First-principles data

LaRh2Sn2 [I4/mmm, tetragonal] | r²SCAN | reflectance at a wavelength of 450 nm: 39 % | reflectance at a wavelength of 550 nm: 49 % | reflectance at a wavelength of 633 nm: 46 % | reflectance at a wavelength of 650 nm: 46 %
NaZnGaF6 [P-31c, trigonal] | r2SCAN shifted to the HSE06 gap | absorption threshold for vertical transitions at α = 1 μm⁻¹: 8.49 eV | calculated absorption onset relative to the band gap: 0.97 eV | absorption threshold for vertical transitions at α = 10 μm⁻¹: 8.96 eV | direct-transition absorption coefficient α(589 nm): 0.00 per μm | ideal solar cell efficiency for a 0.5 μm thick absorber with direct absorption only: 0.0 %
Nb2V5W4 [P-1, triclinic] | r²SCAN | ρλ product along the least favorable axis: 9.52 ×10⁻¹⁶ Ω m²
MoIr5 [P-62m] | r²SCAN | E_f: -0.2 eV per atom
CeRh2As2 [P4/nmm] | r²SCAN | interband part of Im ε(ω) at a photon energy of 3 eV: 13 | interband part of Im ε(ω) at a photon energy of 5 eV: 8.4
CdBr2 [R-3m, rhombohedral] | r2SCAN+rVV10 | volume per atom: 29 Å³ per atom
LaYPtAu [Amm2, orthorhombic] | r²SCAN | D(EF): 0.65 per eV per atom
Zr4PdZn [I422, tetragonal] | r²SCAN | mean Bader atomic volume of zirconium: 19.5 Å^3 | mean Bader atomic volume of palladium: 22.9 Å^3 | mean Bader atomic volume of zinc: 19.4 Å^3
YRhGe3 [P2/m, monoclinic] | r²SCAN | D(EF): 0.43 per eV per atom
GdScH2Br4 [P-6m2, hexagonal] | HSE | calculated energy band gap: 3.7 eV
Zr2Rh5GaB2 [P4/mbm] | r²SCAN | ε1 at 633 nm: 4.1 | Im(ε) at 633 nm: 23
Mg2ZrPt [Cmcm] | r²SCAN | mean Bader atomic volume of magnesium: 7.3 Å^3 | mean Bader atomic volume of zirconium: 20.6 Å^3 | mean Bader atomic volume of platinum: 42.9 Å^3
BiPt2O6 [P-31m, trigonal] | r²SCAN | free-carrier plasma energy without interband screening: 2.31 eV | lowest of the three principal unscreened plasma energies: 1.89 eV | lowest volume plasmon energy Ep: 1.46 eV | energy width of the transparent range above the plasmon: 0.65 eV | solar absorptance at zero transmittance: 72 % | light transmittance τv of a 10 nm layer: 69 %
Y2PdPt9 [P4/mmm, tetragonal] | r²SCAN | mean Bader atomic volume of yttrium: 12.0 Å^3 | mean Bader atomic volume of palladium: 14.0 Å^3 | mean Bader atomic volume of platinum: 17.8 Å^3
Mg2AuZn3 [Fmmm] | r²SCAN | nearest-neighbour Zn–Zn distance: 2.49 Å | dNN(Au–Zn): 2.58 Å | dNN(Mg–Zn): 2.92 Å | dNN(Mg–Au): 2.94 Å
YGe [Pnma, orthorhombic] | r²SCAN | plasma energy ħω_p: 3.69 eV | square root of the mean-square Fermi velocity: 5.35 ×10⁵ m/s | ρ0 × λ: 19.7 ×10⁻¹⁶ Ω m² | minimum plasma frequency: 2.20 eV | maximum Drude plasma frequency: 5.38 eV | ρλ product along the best axis: 9.48 ×10⁻¹⁶ Ω m²